We ran HSE06 on Te at a substitutional site (Te_Si) in diamond cubic silicon (space group Fd-3m, cubic) (charge +1, spin 1/2, about Td symmetry, nucleus: Si with 4 Si at 2.36 Å, 4.26 Å from the atom with the most spin, mean of 12 alike) (remark: probably depends on the cell's size; sensitive to the k-mesh; rough, as it's sensitive to the k-mesh; the isotropic part lacks core polarization) and found that its isotropic ²⁹Si hyperfine coupling a is -5.38 MHz and its axial ²⁹Si hyperfine coupling b (A∥ = a + 2b) is -0.07 MHz.
When Ga on Si's site in beta-Si3N4 (space group P63/m) (charge 0, spin 1/2, about Cs symmetry, nucleus: Si with 4 N at 1.69 to 1.75 Å, 4.45 Å from the atom with the most spin, mean of 2 alike) is calculated with DD-PBE0 on HSE06 geometries (remark: the isotropic part lacks core polarization), the isotropic ²⁹Si hyperfine coupling a is 1.26 MHz and the axial ²⁹Si hyperfine coupling b (A∥ = a + 2b) is -0.13 MHz.